formula & space group & method & average volume per atom [A^3/atom] \\
\hline
AlTaCo$_2$ & P4/mmm & r2SCAN & 13.2 \\
AgInSe$_2$O$_8$ & R$\bar{3}$ & r2SCAN & 13.3 \\
NiZrAs & P$\bar{6}$m2 & r2SCAN & 16.0 \\
CuCeBr$_6$ & C2/m & r2SCAN+rVV10 & 31.5 \\